Q: What does PBEsol give for tetragonal La2PbTiO6 [P4/mmm, No. 123]?
A: The cell volume per atom is 14.1 Å³ per atom.

Q: What does PBE+D3(BJ) give for rhombohedral ScB5N6 [R32, No. 155]?
A: The cell volume per atom is 9.5 Å³ per atom.

Q: What does PBEsol give for monoclinic Mg2CdZnTe4 [Pm, No. 6]?
A: The cell volume per atom is 32.2 Å³ per atom.

Task: estimate the PBEsol+D3(BJ) result for In4BP3Sb2 [Cm].
Answer: cell volume per atom 24.6 Å³ per atom